Calculated properties

With PBEsol on r2SCAN+rVV10 geometries, we obtain for a shorted capacitor of polar (Pca21) ZrO2 (001) between Si-ended WSi2(001) electrodes (8 cation planes thick, tetragonal WSi2 strained to fit the film, abrupt single-domain model, polarization counted from cubic fluorite, polarized from bottom to top, with one O moved from the film's outermost layer into the electrode at the bottom interface, one per 53 Å², neutral cell) (remark: the same calculation in r2SCAN+rVV10 missed its lab check) a reaction energy for oxygen transfer from the film into the electrode of 3.40 eV.